Simulation summary

PaLaK2Se4 in P2/m, no. 10 by r²SCAN+rVV10 -> magnetic moment 0.25 Bohr magnetons per atom
Ti2In2MnS6 in C2/m, no. 12 by r2SCAN -> magnetic moment 0.45 Bohr magnetons per atom
PuPa2Rb2Te6 in C2/m, no. 12 by r²SCAN+rVV10 -> magnetic moment 0.73 Bohr magnetons per atom
CoAs in Pnma, no. 62 by r2SCAN -> magnetic moment 0.17 Bohr magnetons per atom
Ti3V3Ir2 in Pmm2 by r2SCAN -> magnetic moment 0.00 Bohr magnetons per atom
IrPdSbO6 in P-31c, no. 163 by r2SCAN -> magnetic moment 0.00 Bohr magnetons per atom
Eu2CaTe3 in P-3m1, no. 164 by r²SCAN+rVV10 -> magnetic moment 2.33 Bohr magnetons per atom
Mn5Li6O10 in Cm, no. 8 by r²SCAN+U -> magnetic moment 0.00 Bohr magnetons per atom